DFT results

When solid C14H36GeN8 (SMILES CN(C)C(=[N][Ge]([N]=C(N(C)C)N(C)C)([N](C)C)[N](C)C)N(C)C) (molecular solid, P21/c, 4 f.u. per primitive cell) is calculated with r²SCAN+rVV10//rev-vdW-DF2 (remark: the same calculation in rev-vdW-DF2 missed its lab check on differences between like compounds), the sublimation energy excluding zero-point and thermal contributions is 144.2 kJ/mol and the enthalpy of sublimation at 298 K, estimated as the static sublimation energy minus 2RT is 139.2 kJ/mol.

We ran binary-encounter-Bethe (BEB) theory on Hartree-Fock orbitals with an ωB97M-V threshold on gaseous Ru(C6H6)(chd) (name: (benzene)(1,3-cyclohexadiene)ruthenium) (remark: not checked against measurements; Hartree-Fock's electronic state may differ from DFT's) and found that its peak electron-impact TICS is 33.2 Å² and its electron impact energy at maximum σ_ion is 74 eV.

When the reaction acetone → C3H5O* + H* (by C-H scission) on bare Mo(110) surface (1.12 nm² supercell, gas pressure 10 Pa) is calculated with transition-state theory on rev-vdW-DF2//r²SCAN+rVV10 (remark: this method missed its lab check on sticking probabilities; the adsorbed molecule has a nearly broken bond), the base-10 logarithm of the per-site net rate in s⁻¹ at 150 °C, assuming no competing reactions is 4.5, the base-10 logarithm of the per-site net rate in s⁻¹ at 250 °C, assuming no competing reactions is 4.5, the base-10 logarithm of the per-site net rate in s⁻¹ at 350 °C, assuming no competing reactions is 4.4 and the base-10 logarithm of the per-site net rate in s⁻¹ at 450 °C, assuming no competing reactions is 4.4.

We ran transition-state theory on optB88-vdW//r²SCAN+rVV10 on the reaction OctSH → C8H17S* + H* (by C-H scission; OctSH = 1-octanethiol) on bare W(110) surface (1.48 nm² supercell, gas pressure 10 Pa) (remark: r2SCAN+rVV10 missed its lab check on sticking probabilities; crowded by its periodic images; with estimated vibrations) and found that its log10[k(250 °C)/s⁻¹] for the adsorbed precursor state reacting is 4.4.

When the aqueous cleavage of the Si-O bond of Si(OH)3-OH by HF with H3PO4 (microsolvated by 3 additional H2O, c(preassociated etchant) = 1 mol/L, associative path) is calculated with LC-ωPBE-D3(BJ)/SMD//B3LYP-D4 (remark: this method missed its lab check; in ωB97M-V/SMD it lies below a neighboring minimum, so is no barrier from that side), the relative free energy of the second transition structure (H transfer) at 25 °C, with the sum of the isolated reactants set to zero is 25.9 kJ/mol.

We ran LAK on r²SCAN geometries on a Ga atom (bonded to 4 O; 3.26 Å from the defect) at interstitial H (charge +1; as a hydroxyl; nearest metals Zn at 2.4 Å, In at 2.5 Å, Zn at 2.6 Å, Ga at 3.3 Å and Ga at 3.7 Å) in amorphous InGaZnO4 of low density (4.75 g/cm³) (remark: such values missed their lab check; a learned potential made the glass) and found that its ⁷¹Ga QCC (C_Q) is 21.5 MHz.

When a rutile TiO2 supercell (16 formula units) containing 2 oxygen vacancies and 4 Al substituting for Ti (most stable ordering identified (C2/m), optimized at zero stress) is calculated with r²SCAN+rVV10 (remark: not checked against measurements), the normalized projection of the VBM onto O atoms is 0.99, the fraction of Ti character at the bottom of the conduction band is 0.89 and the fraction of O character at the bottom of the conduction band is 0.10.

When a C atom (in C8H21HfN2; bonded to 2 H, N and C; C-N 1.46 Å, C-C 1.53 Å; one of 3 alike) of the adsorbed product of the step O-Hf(NEt2)3* → O-HfH(NEt2)2* + EtN=CHMe (earlier: Hf(NEt2)4 binds at O-H and loses NEt2 as HNEt2) on (101) face of alpha-cristobalite SiO2 carrying 4.9 hydroxyls per square nanometre as single silanols (surface concentration Γ = 0.61 nm⁻²) is calculated with r²SCAN ΔSCF on r²SCAN+rVV10 geometries (remark: not checked against measurements; the product may have lower forms), the core-level C 1s binding-energy shift (relative to C bonded to 2 H, N and C in gaseous Hf(NEt2)4) is -0.04 eV, the initial-state part of the C 1s shift (relative to C bonded to 2 H, N and C in gaseous Hf(NEt2)4) is 0.43 eV and the final-state (screening) part of the C 1s shift (relative to C bonded to 2 H, N and C in gaseous Hf(NEt2)4) is -0.47 eV.

We ran r²SCAN+rVV10 on the reaction Al* + 3 F* + 2 NH3(g) → Al vacancy + AlF3(NH3)2(g) at a top Al atom (originally bonded to 3 O and 3 F) on F-terminated α-Al2O3(0001) (15.3 F/nm²) (A = 1.37 nm² per surface cell) (remark: not checked against measurements) and found that its energy of the overall reaction per atom removed is 2.01 eV.

When CHICO on Ru(0001) is calculated with detailed balance with unit sticking on RPBE//rev-vdW-DF2 (remark: the same calculation in rev-vdW-DF2 missed its lab check on binding energies; some starts fell apart, so it may be short-lived), the log10(k_des/s⁻¹) at 200 °C is -0.4, the log10(k_des/s⁻¹) at 300 °C is 2.9 and the log10(k_des/s⁻¹) at 400 °C is 5.1.

We ran LAK with a full core hole on r²SCAN geometries on an O atom (neighbours In at 2.08 Å (which has 5 O), In at 2.10 Å (5 O), In at 2.21 Å (6 O), In at 2.29 Å (5 O)) in amorphous oxide of In and Zn in the atomic ratio 1:1 (quenched, defect-free, sample ID 3, 1 eV broadening applied, energy calibrant: measured ZnO peak) (remark: such values missed their lab check; a learned potential made the glass) and found that its X-ray absorption onset E_onset at the O K edge (0.25 Mb criterion) is 531.45 eV, its center of gravity of the O K-edge absorption from 528 to 548 eV is 538.68 eV, its energy of the 1st of 3 peaks in the oxygen K-edge X-ray absorption spectrum is 532.9 eV, its O K-edge absorption peak energy (2nd of 3 peaks) is 537.2 eV and its E_peak (O K-edge absorption, peak 3 of 3) is 542.5 eV.

When Mo_i diffusion in WSi2 [#139] is calculated with PBEsol on r²SCAN geometries (remark: not checked against measurements), the migration barrier within the (001) plane is 1.32 eV and the E_m (3D), upper bound is 2.34 eV.